First-principles data

[r2SCAN] NaPtIn5 (No. 123): permittivity at 633 nm (ε1) = -23, permittivity at 633 nm (ε2) = 26
[r2SCAN] Sr2PtAlO6 (P-1): permittivity at 633 nm (ε1) = 3.7, permittivity at 633 nm (ε2) = 0.60
[r2SCAN] Fe2Pt3Cu2 (Cmmm): permittivity at 633 nm (ε1) = -5.6, permittivity at 633 nm (ε2) = 24
[r2SCAN] delta3-molybdenum mononitride: permittivity at 633 nm (ε1) = -3.1, permittivity at 633 nm (ε2) = 20